formula & symmetry & system & method & remark & E_f [eV per atom] & experiment \\
\hline
Nb2Se5 & Pmmn, orthorhombic & - & DFT (LDA) & doubtful: it includes the strain energy of another functional's geometry & -0.35 & - \\
LiIBr2 & R-3m, rhombohedral & - & PBEsol+D3 & - & -1.32 & - \\
Hf2Zr2TiS10 & R3m & - & DFT-PBEsol & - & -1.29 & - \\
InAuO2 & P63/mmc, hexagonal & - & DFT-HSE06 & doubtful: it includes the strain energy of another functional's geometry & -1.04 & - \\
IrTi2Si2 & P4/mbm, tetragonal & - & optB88-vdW & - & -0.84 & - \\
Ba2Y2Ge2O & I4/mmm & - & MACE-MPA-0+D3(BJ) (machine-learned potential) & - & -1.48 & - \\
Mg5ZnSTe5 & P3m1 & - & DFT-HSE06 & - & -1.02 & - \\
Mn4Se2STe & I-42m & - & PET-OMat-S (machine-learned potential) & not the ground state & -0.33 & - \\
In2ScY5O2 & Amm2, orthorhombic & - & SOGGA & doubtful: it includes the strain energy of another functional's geometry & -1.46 & - \\
Zn2Mg2SeTe3 & P3m1, trigonal & - & DFT-PBEsol & - & -0.68 & - \\
Ti3Mo5 & Im-3m & - & TM & - & -0.06 & - \\
Ga4RhLaSi2 & P4/mmm, tetragonal & - & DFT-PBEsol & - & -0.54 & - \\
scheelite-type barium tungstate & I41/a, tetragonal & initial space group I41/a & DFT-HSE06 & doubtful: it includes the strain energy of another functional's geometry & -2.69 & formation enthalpy = -407.7 kcal/mol (298 K) \\
InSr & R-3m, rhombohedral & optimized from the CuPt prototype & DFT-HSE06 & - & -0.23 & - \\
Ca4SnGeS6 & C2/m & - & DFT-PBEsol & - & -1.58 & - \\
Ta2W3Co4 & P-3m1 & - & PET-OMat-S (machine-learned potential) & - & 0.12 & - \\
Cu5NiCo4 & P3m1, trigonal & - & DFT-PBEsol & - & 0.08 & - \\
BiSe2 (bismuth diselenide) & R-3m, rhombohedral & - & DFT-r2SCAN & doubtful: it includes the strain energy of another functional's geometry & -0.14 & - \\
Ti2SSeTe2 & R3m & - & BEEF-vdW & - & -0.86 & - \\
Co5RuWNb & Pmm2, orthorhombic & - & DFT-r2SCAN & - & 0.04 & - \\
TaRuCo & P63/mmc & - & DFT-PBEsol & - & -0.29 & - \\
HfSn2SSe5 & P3m1, trigonal & - & r2SCAN+rVV10 & - & -0.86 & - \\
MoPtSe2Te2 & Cm & - & mBEEF & doubtful: it includes the strain energy of another functional's geometry & -0.22 & - \\
AlCa2AgTe4 & I-42m, tetragonal & - & DFT-HSE06 & - & -1.00 & - \\
Fe7Mn & Fm-3m, cubic & - & DFT-HSE06 & - & 0.08 & - \\
WTa8 & I4/mmm, tetragonal & - & SevenNet-l3i5 (machine-learned potential) & - & -0.02 & - \\
Au2PtCd3 & P4/mmm, tetragonal & - & PET-OMAD-S (machine-learned potential) & - & -0.22 & - \\
PtZr2S4Se2 & Cm, monoclinic & - & vdW-DF2 & doubtful: it includes the strain energy of another functional's geometry & -1.16 & - \\
Pd2Ni3Co5 & Amm2, orthorhombic & - & SevenNet-0 (machine-learned potential) & - & 0.07 & - \\
Cu3LiNa2C6 & R32, rhombohedral & - & PET-OMat-S+D3(BJ) (machine-learned potential) & - & 0.40 & - \\
Hg3Zn3Se5Te & P3m1, trigonal & - & SG4 & - & -0.33 & - \\
AgCdTi4 & Pmmn, orthorhombic & - & GAM & - & 0.03 & - \\